formula & system & functional & remark & result \\
\hline
unsupported (101) slab of rutile TiO$_2$ (space group P42/mnm) containing 4 cation layers & no adsorbates & one-shot HSE06 on r2SCAN+rVV10 orbitals and geometries & this method missed its lab check; the k-mesh can miss a band edge & mean bulk-based ionization potential (IP) of the top and bottom surfaces 7.57 eV \\
unsupported (001) nanosheet comprising 6 cationic layers of orthorhombic Pca21-HfO$_2$ & [001] polar axis, NH groups replacing oxygen one for one, 2 per 26 Å² on each face, face polarity from the unrelaxed cut & one-shot HSE06 on r2SCAN+rVV10 orbitals and geometries & not checked against measurements; the film left that phase as it relaxed, and what it became depends on the search; sensitive to the arrangement of H; the k-mesh can miss a band edge & ionisation energy of the positively polarised face 5.53 eV; ionisation energy at the polarisation's negative face 5.53 eV; electron affinity of the positive polar surface 1.08 eV; E$_{ea}$ (negatively polarised face) 1.08 eV; calculated VBM–CBM gap (counting any surface states) 4.5 eV \\
(10$\bar{1}$0)-cut slab of B4 (wurtzite, P63mc) AlN with 2 cationic layers and vacuum on both sides & no adsorbates & one-shot HSE06 on r2SCAN+rVV10 orbitals and geometries & this method missed its lab check; it may have no barrier to the lower form; only metastable; the k-mesh can miss a band edge & mean bulk-based ionization potential (IP) of the top and bottom surfaces 6.78 eV \\
free-standing (010) slab of monoclinic (P21/c) Hf$_{0.5}$Zr$_{0.5}$O$_2$ with 7 cation layers & Hf and Zr alternating from plane to plane, clean and uncapped & r2SCAN+rVV10 & the same calculation in HSE06 missed its lab check; the k-mesh can miss a band edge & mean bulk-based ionization potential (IP) of the top and bottom surfaces 8.16 eV \\
free-standing (100) slab of monoclinic (P21/c) ZrO$_2$ with 6 cation layers & 28 Å² surface cell, 1 NH$_3$ added to each of the top and bottom faces & HSE06 on r2SCAN+rVV10 geometries & not checked against measurements; sensitive to the arrangement of H; the k-mesh can miss a band edge & IP (average of both sides) 6.23 eV; mean electron affinity of the two faces 1.27 eV; calculated VBM–CBM gap (counting any surface states) 5.0 eV \\
unsupported (100) nanosheet comprising 6 cationic layers of orthorhombic Pca21-Hf$_{0.5}$Zr$_{0.5}$O$_2$ & polar axis c, Hf and Zr in alternate planes, 1×2 cell, bare, doped with 2 La for Hf and 1 O vacancy per 51 Å² cell, dopants in the outermost cation layer at the face with the lower vacuum level before doping & one-shot HSE06 on r2SCAN+rVV10 orbitals and geometries & not checked against measurements; the doped film is only metastable; the k-mesh can miss a band edge & ionisation energy (face with the higher vacuum level before doping) 8.36 eV; ionisation energy (face with the lower vacuum level before doping) 6.26 eV; electron affinity (face with the higher vacuum level before doping) 3.71 eV; electron affinity (face with the lower vacuum level before doping) 1.61 eV; calculated VBM–CBM gap (counting any surface states) 4.6 eV \\
isolated slab with 6 metal-atom layers built from bulk P42/nmc HfO$_2$ in the (101) orientation & indexed on a 3.6 × 3.6 × 5.2 Å cell, bare, doped with 1 Si for Hf per 45 Å² cell, dopants in the second cation layer & one-shot HSE06 on r2SCAN+rVV10 orbitals and geometries & not checked against measurements; the k-mesh can miss a band edge & ionization energy of the surface near the dopants 8.09 eV; ionisation potential of the surface furthest from the dopants 7.91 eV; electron affinity of the surface near the dopants 2.21 eV; electron affinity χ on the far side of the film 2.03 eV; calculated VBM–CBM gap (counting any surface states) 5.9 eV \\
free-standing ($\bar{1}$11) slab of monoclinic (P21/c) HfO$_2$ with 6 cation layers & Sm-doped in the top cation layer, 2 Sm on Hf sites and 1 oxygen vacancy per 44 Å², unpassivated & r2SCAN+rVV10 & not checked against measurements; the k-mesh can miss a band edge; 4f levels left out & ionization energy of the surface near the dopants 5.55 eV; ionisation potential of the surface furthest from the dopants 6.84 eV; electron affinity of the surface near the dopants 1.64 eV; electron affinity χ on the far side of the film 2.93 eV; calculated VBM–CBM gap (counting any surface states) 3.9 eV \\